{"formula": "MgBeSn2P4", "sg": "I-4", "case": "V on Sn's site", "xc": "the study of a defect (r2SCAN, along one configuration coordinate)", "full width at half maximum of the defect emission at 300 K [eV]": 0.24, "Huang–Rhys parameter S of the defect center": 4.5}
{"formula": "Y13Gd3O24", "sg": "P1", "case": "Ga_i center", "xc": "r2SCAN", "remark": "with the framework broken", "E_bind (single Ga interstitial) [eV]": -4.46}
{"formula": "InVTi2", "sg": "Cmcm", "xc": "r2SCAN+rVV10", "shear modulus G [GPa]": 60, "E-modulus [GPa]": 151}
{"formula": "Th5PSe4", "sg": "I4/mmm", "xc": "r2SCAN", "magnetization M [μB/atom]": 0.00}
{"formula": "Ga2TeS2", "sg": "Cc", "xc": "r2SCAN+rVV10", "calculated band gap E_g [eV]": 1.07}
{"formula": "Ga2IrLi", "sg": "Fm-3m", "xc": "r2SCAN+rVV10", "E_f [eV atom⁻¹]": -0.53}
{"formula": "CdZn4S5", "sg": "P63mc", "xc": "r2SCAN", "E_b (hydrogenic donor) [meV]": 39.4, "donor Bohr radius [Å]": 21.1, "ε_static (point-charge screening)": 8.6}
{"formula": "Al2GaN3", "sg": "Cm", "xc": "HSE06", "V/N [A^3/atom]": 10.7}
{"formula": "AlSr3Sb3", "sg": "Cmce", "measured": "band gap 0.7 eV", "xc": "DD-RSH-CAM with spin-orbit coupling", "calculated band gap E_g [eV]": 0.93}
{"formula": "Bi2Ca2O5", "sg": "P-1", "case": "Na_Ca center", "xc": "the study of a defect (r2SCAN, against HSE06's band edges)", "energy of formation of the defect with the Fermi energy at the gap centre, in the growth limit that favours it [eV]": 0.25}
{"formula": "SrMg8Hg3Zn4S16", "sg": "I-4m2", "xc": "r2SCANh", "magnetization M [μB/atom]": 0.00}
{"formula": "(10-11)-oriented Be2Sc surface", "sg": "P6/mmm", "xc": "r2SCAN+rVV10", "E_vac − E_F [eV]": 3.48}
{"formula": "calcite (CaCO3)", "xc": "an estimate of Ce³⁺'s light (r2SCAN+U ΔSCF and a learned potential's force constants, scaled to measurement)", "estimated Ce³⁺ 5d→4f emission energy [eV]": 3.61}
{"formula": "Be17Zr2", "sg": "R-3m", "xc": "r2SCAN", "V/N [A^3/atom]": 9.4}
{"formula": "SnZr7Pb8O24", "sg": "Pm-3m", "xc": "r2SCANh", "calculated band gap E_g [eV]": 3.55}
{"formula": "Cu2W2Ta2Ti", "sg": "I4/mmm", "xc": "r2SCAN", "magnetization M [μB/atom]": 0.00}
{"formula": "(100)-oriented Ga7Ag16SbB8S32 surface", "sg": "I-4", "xc": "r2SCAN", "remark": "perhaps lowered by a distortion", "surface energy per unit area [J/m^2]": 0.59}
{"formula": "ZnCo2Ce", "sg": "P63/mmc", "xc": "r2SCAN", "magnetization M [μB/atom]": 0.00}
{"formula": "(100)-oriented pyrite-type PdAs2 surface", "xc": "RPBE", "ΔE_O (RPBE) [eV]": 1.349, "RPBE adsorption energy of OOH [eV]": 3.64, "RPBE adsorption energy of O relative to that of OOH [eV]": -2.29}
{"formula": "(001)-oriented In2AgSbTe2 surface", "sg": "I-4m2", "xc": "HSE06, as a correction to r2SCAN+rVV10", "ionization potential from the HSE06 hybrid functional [eV]": 5.04, "HSE06 electron affinity of the most stable surface [eV]": 4.41}
{"formula": "MnTi3B4", "sg": "Pmmm", "xc": "r2SCAN", "calculated band gap E_g [eV]": 0.00}
{"formula": "PdRb2Se2", "sg": "Immm", "case": "neutral V_Pd center, palladium-rich environment", "xc": "r2SCAN+rVV10", "energy of formation [eV]": 2.36}
{"formula": "BaB2S4", "sg": "Cc", "xc": "the study of doping limits (r2SCAN+rVV10, against HSE06's band edges)", "n-type dopability limit below the conduction-band minimum (CBM) [eV]": 0.81}
{"formula": "Ga2Cu2Pa", "sg": "P4/nmm", "xc": "r2SCAN", "area fraction of {001} facets in the Wulff shape [%]": 1}